tetragonal gold monobromide (AuBr) in P4_2/ncm, No. 138 | r²SCAN+rVV10 | volumetric mass density 8.41 g/cm³ | decomposition energy ΔE_d (compound minus competing phases) 1 meV per atom | atomization energy per atom 2.72 eV atom⁻¹; vs measured: AuBr (phase not stated): cohesive energy = 494 kJ/mol (heats of formation); AuBr (tetragonal): density = 8.2 g/cm³ (298 K)
cubic Sc12Ni6In intermetallic in Im-3, No. 204 | r2SCAN meta-GGA | volumetric mass density 4.56 g/cm³ | decomposition energy ΔE_d (compound minus competing phases) 13 meV per atom | atomization energy per atom 4.52 eV atom⁻¹ | density of states at the Fermi level 0.88 per eV per atom